Formula, Space group, Theory, Remark, Phonon-limited in-plane resistivity ρ_ab at 300 K [μΩ-cm], c-axis electron-phonon resistivity at 300 K [μΩ-cm], Electron-phonon coupling constant λ, Conduction-electron mean free path at 300 K [nm]
WTaCN, P-6m2, r²SCAN, doubtful, 23.36, 129.1, 0.175, 14.56
AgTi2, I4/mmm, r²SCAN, -, 26.31, 18.32, 0.312, 7.261